Computed values

crystal & space group & expt. & functional & remark & highest zone-center phonon frequency [cm⁻¹] \\
\hline
pyrochlore Nb2Hg2O7 & - & - & hybrid DFT (HSE06) & without LO-TO splitting & 892 \\
SrGa2B2O7 & Cmcm & - & r2SCANh & without LO-TO splitting & 1416 \\
cubic potassium niobate & - & highest zone-centre phonon 826 cm⁻¹ (cubic, 710 K, LO3 mode, IR reflectance) & B3LYP & without LO-TO splitting & 482 \\
CrY2O6 & I-42m & - & DFT (r2SCAN) & without LO-TO splitting & 980 \\